DFT results

[HSE12s] intermetallic ZrTaNb (#156): electronic DOS in a window of about ±0.2 eV centered on the Fermi energy = 1.070 states/eV per atom, Fermi velocity averaged over the Fermi surface = 3.720 10⁵ m/s
[r2SCAN+rVV10] intermetallic VCu3 (#221): formation enthalpy = 0.2 eV per atom
[SevenNet-l3i5 (machine-learned potential)] chromium aluminum nitride Cr3AlN2 (#194): arithmetic mean of the Voigt and Reuss shear moduli = 44.23 GPa, isotropic Young's modulus in the Voigt–Reuss–Hill (VRH) scheme = 117.2 GPa, second-order elastic constant C11 = 151.5 GPa, second-order elastic constant C12 = 77.10 GPa, second-order elastic constant C13 = 86.53 GPa, second-order elastic constant C33 = 214.9 GPa
[OFR2] GeH4I3N (#146): calculated electronic band gap = 1.8 eV
[TPSS] Hf3TaC4 (Pm-3m): V/N = 12 Å3/atom
[GW (G0W0 from HSE06)] Pb5S2SeTe2 (I4mm), at 2 GPa: calculated electronic band gap = 0.7 eV
[PBEsol+U] ClEuH (#129), -1% [110] uniaxial strain: net magnetization = 2.3 Bohr magnetons per atom
[DFT (LDA)] Cr2Ga2Se5 (P-3m1): electronic DOS in a window of about ±0.2 eV centered on the Fermi energy = 0.485 states/eV per atom, arithmetic mean of the Voigt and Reuss shear moduli = 21.48 GPa, isotropic Young's modulus in the Voigt–Reuss–Hill (VRH) scheme = 54.86 GPa, second-order elastic constant C11 = 83.31 GPa, second-order elastic constant C12 = 27.45 GPa, second-order elastic constant C13 = 21.16 GPa
[DFT-PBEsol] intermetallic Hf3Ti5Zn2 (#38): a-axis lattice constant = 4.141 Å, unit-cell parameter b = 4.159 Å, lattice parameter c = 20.28 Å, ρ = 8.609 g cm⁻³, avg. NN distance r_NN = 2.861 Å
[r2SCAN+D4] O (#136), under 2 GPa pressure: calculated electronic band gap = 1.6 eV
[DFT-r2SCAN] As2B6N3Sb (#8): ρ = 5.129 g cm⁻³, avg. NN distance r_NN = 1.715 Å, a-axis lattice constant = 10.08 Å, unit-cell parameter b = 3.077 Å, lattice parameter c = 8.698 Å, angle β between the conventional lattice vectors a and c = 114.7 degrees
[AM05] silver aluminum fluoride Ag3AlF8 (#21), +2% [100] uniaxial strain: electronic DOS in a window of about ±0.4 eV centered on the Fermi energy = 0.535 states/eV per atom